* orthorhombic ordered Hf$_{0.5}$Ti$_{0.5}$Si in Pmc2$_1$, biaxially strained by +4.5% in the (001) plane, cell otherwise fixed: PET-OMat-S (machine-learned potential) elastic strain energy 64.50 meV atom⁻¹, direction-averaged in-plane stress σ$_{ip}$ (positive for tension) 12.99 GPa
* CuInAsCl in I212121, +1% biaxial strain in the (100) plane: GGA-PBEsol volume per atom 24 Å³ per atom
* cubic silver in Fm-3m, external pressure of 3 GPa: r²SCAN density of states within about 0.2 eV of the Fermi energy 0.253 states/eV per atom, ⟨v$_F$⟩ 14.86 10⁵ m/s
* rhombohedral PbSnPAs in R3m: PET-MAD-S 1.6+D3(BJ) (machine-learned potential) volume per atom 33 Å³ per atom
* trigonal SnReSe$_4$ in P-3m1: TPSS density of states within about 0.2 eV of the Fermi energy 0.438 states/eV per atom, spin polarization near E$_F$ 57.10 %, maximum spin magnetic moment on a single atom 0.907 μB
* tetragonal WNbGe$_2$Si$_2$ in P4mm: PET-MAD-S 1.6 (machine-learned potential) E$_{form}$ -0.2 eV atom⁻¹
* CuPdNiSn in F-43m, on the lattice of CuPdNiGa: DFT-LDA density of states within about 0.2 eV of the Fermi energy 0.429 states/eV per atom, ⟨v$_F$⟩ 7.867 10⁵ m/s, maximum spin magnetic moment on a single atom 0.000 μB
* orthorhombic Fe$_5$Ni$_3$ in Cmmm, (100) biaxial strain, ε = -1.2%: DFT-LDA density of states within about 0.2 eV of the Fermi energy 1.405 states/eV per atom, spin polarization near E$_F$ 13.38 %, maximum spin magnetic moment on a single atom 1.722 μB, elastic strain energy 5.226 meV atom⁻¹, direction-averaged in-plane stress σ$_{ip}$ (positive for tension) -6.664 GPa
* orthorhombic TiNiGeSi in Pmn2$_1$: GGA-PBEsol E$_{form}$ -0.5 eV atom⁻¹
* wurtzite cadmium telluride: GGA-PBEsol lowest zone-centre optic mode frequency (negative when imaginary) 26.22 cm⁻¹
* Ga2AlP3 in P63mc: r²SCAN (remark: doubtful: it includes the strain energy of another functional's geometry) ΔE relative to the P3m1 ordered structure (33% unlike pairs) 0.053 meV atom⁻¹
* orthorhombic LiLaI$_4$ in Pmc2$_1$: DFT-LDA E$_{form}$ -1.7 eV atom⁻¹